First-principles data

r2SCAN+rVV10 gives a top Cu atom (originally bonded to 4 Cl) carrying 1 hfac (the surface has 1 Cl fewer) on (001)-oriented CuCl2 surface (1.67 nm² surface cell) (remark: a lower magnetic state may exist) a QTAIM charge of the Cu atom of 1.12 e, a Q_Bader(ligands, total) of -0.61 e, an outward relaxation of the Cu atom of 1.76 Å, a shortest surface bond of the Cu atom of 2.24 Å and a no. of Cu-surface bonds left of 3.
r2SCAN+rVV10 gives an interstitial Cu atom (Cu(i)) in cubic GaSb a Bader charge of the Cu atom in charge state +1 of 0.09 e.
r²SCAN gives an interstitial Cu atom (Cu(i)) in ZrO2 (No. 137) (remark: this charge state isn't settled) a Bader charge of the Cu atom in charge state +3 of 1.30 e.